DFT results

OH-terminated amorphous SiO2 (4.1 OH nm⁻²), reaction [C2H3O2]* + Ru(acac)2(CO)2 → [C2H3O2]Ru(acac)2(CO)* + CO (Ru(acac)2(CO)2 = bis(acetylacetonato)dicarbonylruthenium) at a full inhibitor layer of acetic acid (bound by AcOH + OH* → C2H3O2* + H2O; 3.4 per nm²), 1.45 nm² cell, gas at 10 Pa
functional: transition-state theory on optB88-vdW//r2SCAN+rVV10
remark: not checked against measurements; an unconfirmed saddle; crowded by its periodic images; one patch of a glass that a learned potential made; the slab has a lower form; with estimated vibrations
log10 of the rate constant from the adsorbed state in s⁻¹ at 250 °C: -11.8

amorphous InGaZnO4 of low density (5.53 g/cm³), Zn atom (bonded to 4 O; 2.41 Å from the defect) at interstitial H (charge -1; as H on metal; nearest metals In at 2.0 Å, In at 2.0 Å, Zn at 2.4 Å, Zn at 2.9 Å and In at 3.1 Å)
functional: LAK on r2SCAN geometries
remark: such values missed their lab check; a learned potential made the glass; usually not the lowest form at this charge
C_Q (e²qQ/h) of ⁶⁷Zn: 22.9 MHz